| crystal | symmetry | method | remark | energy of mixing from Bi2Sb2S3Te3 and Bi2Sb2S3Se3 in the R3m structure [meV/atom] |
|---|---|---|---|---|
| Bi4Sb4S6Te5Se | Pm, No. 6 | r²SCAN+rVV10 | doubtful: it includes the strain energy of another functional's geometry | -4.085 |